{"compound": "Ni2GeSe4", "space_group": "#62", "method": "DFT (r2SCAN)", "number of 3d electrons per nickel atom in filled states": 8.5, "centroid of the occupied Ni 3d PDOS (E_VBM = 0) [eV]": -2.40, "number of 4s electrons per germanium atom in filled states": 1.3, "centroid of the occupied Ge 4s PDOS (E_VBM = 0) [eV]": -9.94, "number of 4p electrons per germanium atom in filled states": 2.2, "number of 4p electrons per selenium atom in filled states": 4.6}
{"compound": "KGaUBr6", "space_group": "#163", "method": "r2SCAN+U", "number of 3p electrons per potassium atom in filled states": 6.0, "centroid of the occupied K 3p PDOS (E_VBM = 0) [eV]": -12.99, "number of 4s electrons per gallium atom in filled states": 2.0, "centroid of the occupied Ga 4s PDOS (E_VBM = 0) [eV]": -2.75, "number of 4p electrons per gallium atom in filled states": 0.9, "number of 6d electrons per uranium atom in filled states": 2.2}
{"compound": "LaCrO4Br", "space_group": "#12", "method": "DFT (r2SCAN)", "number of 4p electrons per bromine atom in filled states": 5.4, "centroid of the occupied Br 4p PDOS (E_VBM = 0) [eV]": -1.28, "number of 2p electrons per oxygen atom in filled states": 4.6, "centroid of the occupied O 2p PDOS (E_VBM = 0) [eV]": -3.84}
{"compound": "Y2NiPd", "space_group": "#31", "method": "DFT (r2SCAN)", "number of 4d electrons per yttrium atom in filled states": 2.0, "normalized first moment of the occupied Y 4d projected density of states about EF [eV]": -2.08, "number of 3d electrons per nickel atom in filled states": 8.9, "normalized first moment of the occupied Ni 3d projected density of states about EF [eV]": -1.60, "number of 4d electrons per palladium atom in filled states": 9.3, "normalized first moment of the occupied Pd 4d projected density of states about EF [eV]": -3.66}
{"compound": "Y2Fe17C3", "space_group": "#166", "method": "DFT (r2SCAN)", "number of 4d electrons per yttrium atom in filled states": 2.3, "normalized first moment of the occupied Y 4d projected density of states about EF [eV]": -2.75, "number of 3d electrons per iron atom in filled states": 6.7, "normalized first moment of the occupied Fe 3d projected density of states about EF [eV]": -2.62, "number of 2p electrons per carbon atom in filled states": 3.5, "normalized first moment of the occupied C 2p projected density of states about EF [eV]": -4.47}
{"compound": "Ti4CuN2", "space_group": "#63", "method": "DFT (r2SCAN)", "number of 3d electrons per titanium atom in filled states": 2.8, "normalized first moment of the occupied Ti 3d projected density of states about EF [eV]": -2.28, "number of 3d electrons per copper atom in filled states": 9.6, "normalized first moment of the occupied Cu 3d projected density of states about EF [eV]": -3.68, "number of 2p electrons per nitrogen atom in filled states": 4.2, "normalized first moment of the occupied N 2p projected density of states about EF [eV]": -5.17}
{"compound": "Pt2TaGa", "space_group": "P4/mmm", "method": "DFT (r2SCAN)", "number of 4p electrons per gallium atom in filled states": 2.3, "normalized first moment of the occupied Ga 4p projected density of states about EF [eV]": -5.40}
{"compound": "V6O5F19", "space_group": "P1", "method": "r2SCAN+U+rVV10", "number of 3d electrons per vanadium atom in filled states": 2.7, "centroid of the occupied V 3d PDOS (E_VBM = 0) [eV]": -4.66, "number of 2p electrons per oxygen atom in filled states": 4.5, "centroid of the occupied O 2p PDOS (E_VBM = 0) [eV]": -3.38, "number of 2p electrons per fluorine atom in filled states": 5.4, "centroid of the occupied F 2p PDOS (E_VBM = 0) [eV]": -3.72}
{"compound": "BaLa2S4", "space_group": "#122", "method": "r2SCAN+rVV10", "number of 5p electrons per barium atom in filled states": 6.0, "centroid of the occupied Ba 5p PDOS (E_VBM = 0) [eV]": -11.57, "number of 5d electrons per lanthanum atom in filled states": 1.8, "number of 4f electrons per lanthanum atom in filled states": 0.2, "centroid of the occupied La 4f PDOS (E_VBM = 0) [eV]": -1.22, "number of 3p electrons per sulfur atom in filled states": 4.9}
{"compound": "CaYb(CN2)I2", "space_group": "Cm", "method": "r2SCAN+rVV10", "number of 5d electrons per ytterbium atom in filled states": 1.0, "centroid of the occupied Yb 5d PDOS (E_VBM = 0) [eV]": -5.72, "number of 4f electrons per ytterbium atom in filled states": 13.9, "centroid of the occupied Yb 4f PDOS (E_VBM = 0) [eV]": -0.07, "number of 2p electrons per carbon atom in filled states": 1.9, "centroid of the occupied C 2p PDOS (E_VBM = 0) [eV]": -8.31}
{"compound": "Dy3Si3O10F", "space_group": "#14", "method": "DFT (r2SCAN)", "number of 2p electrons per fluorine atom in filled states": 5.5, "centroid of the occupied F 2p PDOS (E_VBM = 0) [eV]": -3.76}
{"compound": "BiCrO4", "space_group": "#70", "method": "r2SCAN+U", "number of 6s electrons per bismuth atom in filled states": 1.8, "normalized first moment of the occupied Bi 6s projected density of states about EF [eV]": -9.43, "number of 6p electrons per bismuth atom in filled states": 1.1, "normalized first moment of the occupied Bi 6p projected density of states about EF [eV]": -5.84, "number of 3d electrons per chromium atom in filled states": 3.9, "normalized first moment of the occupied Cr 3d projected density of states about EF [eV]": -4.96}